zinc blende gallium(III) arsenide, under uniaxial strain of +2% in the [111] direction by GFN1-xTB (tight binding) → wavenumber of the lowest-lying optical phonon at the Brillouin zone centre (negative if imaginary) 202.0 cm-1
rhombohedral Mg1 O4 Sc2 (space group R3m, rhombohedral) by PBEsol → wavenumber of the lowest-lying optical phonon at the Brillouin zone centre (negative if imaginary) 109.4 cm-1, ε_∞ (isotropic average) 4.139, static refractive index n(0) averaged over directions 2.034, linear birefringence (e-ray index minus o-ray index) -0.065
rhombohedral ordered AlSe0.5S0.5 (space group R3m, rhombohedral) by PET-OMAD-S+D3(BJ) (machine-learned potential) → wavenumber of the lowest-lying optical phonon at the Brillouin zone centre (negative if imaginary) 70.54 cm-1
rock salt scandium mononitride, (001) plane strained biaxially by -3% by r2SCAN → wavenumber of the lowest-lying optical phonon at the Brillouin zone centre (negative if imaginary) 218.2 cm-1
hexagonal TiAl (titanium monoaluminide) (space group P-6m2, hexagonal) by PBE → wavenumber of the lowest-lying optical phonon at the Brillouin zone centre (negative if imaginary) 178.9 cm-1
orthorhombic ordered Cd0.2Hg0.8Te (space group Imm2, orthorhombic) by SevenNet-l3i5 (machine-learned potential) → wavenumber of the lowest-lying optical phonon at the Brillouin zone centre (negative if imaginary) 19.00 cm-1
NiCuAl2 (space group P4/mmm), -1% biaxial strain in the (001) plane by PBE → wavenumber of the lowest-lying optical phonon at the Brillouin zone centre (negative if imaginary) 145.4 cm-1
Sn2SSe (space group P4/mmm), on the lattice of Cd2SSe by PBE → wavenumber of the lowest-lying optical phonon at the Brillouin zone centre (negative if imaginary) 47.17 cm-1
CdI2-type magnesium diiodide, (0001) plane strained biaxially by +2.4% by r²SCAN+D3(BJ) → wavenumber of the lowest-lying optical phonon at the Brillouin zone centre (negative if imaginary) 65.68 cm-1
delafossite LaCuO2 (space group R-3m, rhombohedral) by PET-OMAD-S (machine-learned potential) → wavenumber of the lowest-lying optical phonon at the Brillouin zone centre (negative if imaginary) 101.0 cm-1
tetragonal C1 Na2 Se1 Zn2 (space group P4mm, tetragonal) by PBEsol → wavenumber of the lowest-lying optical phonon at the Brillouin zone centre (negative if imaginary) 65.08 cm-1
hcp hafnium metal (space group P63/mmc, hexagonal), (10-10) plane strained biaxially by -1.5% by PBEsol → wavenumber of the lowest-lying optical phonon at the Brillouin zone centre (negative if imaginary) 79.11 cm-1
SeS2 (space group C2), -2% biaxial strain in the (010) plane by PBE+D3(BJ) → wavenumber of the lowest-lying optical phonon at the Brillouin zone centre (negative if imaginary) 72.93 cm-1, ε_∞ (isotropic average) 8.786
tetragonal Re2 Zn1 (space group I4/mmm, tetragonal), keeping the Re2Al lattice by PBEsol → wavenumber of the lowest-lying optical phonon at the Brillouin zone centre (negative if imaginary) 177.7 cm-1
hexagonal ordered Ge0.75Si0.25 (space group P-6m2, hexagonal), under uniaxial strain of +1.5% in the [0001] direction by GFN1-xTB (tight binding) → wavenumber of the lowest-lying optical phonon at the Brillouin zone centre (negative if imaginary) 45.70 cm-1
monoclinic AgP2 (silver diphosphide) (space group P21/c, monoclinic) by PW91 → wavenumber of the lowest-lying optical phonon at the Brillouin zone centre (negative if imaginary) 56.56 cm-1
trigonal Cd4 S5 Te1 Zn2 (space group P3m1, trigonal), at 1 GPa by Stillinger-Weber (force field) → wavenumber of the lowest-lying optical phonon at the Brillouin zone centre (negative if imaginary) 41.61 cm-1
1T-HfSe2 (space group P-3m1) by PBE+D3(BJ) → wavenumber of the lowest-lying optical phonon at the Brillouin zone centre (negative if imaginary) 99.27 cm-1
PtCuAl2 (space group P2/m) by MACE-MPA-0 (machine-learned potential) → wavenumber of the lowest-lying optical phonon at the Brillouin zone centre (negative if imaginary) 77.28 cm-1
cubic C3 Ge5 (space group P-43m, cubic) by r2SCAN → wavenumber of the lowest-lying optical phonon at the Brillouin zone centre (negative if imaginary) 147.6 cm-1
tetragonal Ga4 Na1 (space group I4/mmm, tetragonal), (001) plane strained biaxially by -3.6% by PBE → wavenumber of the lowest-lying optical phonon at the Brillouin zone centre (negative if imaginary) 63.71 cm-1
tetragonal Ba2 Ca2 Hg1 O8 Pd3 (space group P4/mmm, tetragonal) by PET-OMat-S (machine-learned potential) → wavenumber of the lowest-lying optical phonon at the Brillouin zone centre (negative if imaginary) -103.4 cm-1
trigonal ordered In0.5Ga0.5S0.5Se0.5 (space group P-3m1, trigonal), (0001) plane strained biaxially by +3.6% by PET-MAD-S 1.6+D3(BJ) (machine-learned potential) → wavenumber of the lowest-lying optical phonon at the Brillouin zone centre (negative if imaginary) 22.14 cm-1
In2GaAs3 (space group P3m1), +1.5% biaxial strain in the (0001) plane by PBEsol → wavenumber of the lowest-lying optical phonon at the Brillouin zone centre (negative if imaginary) 38.73 cm-1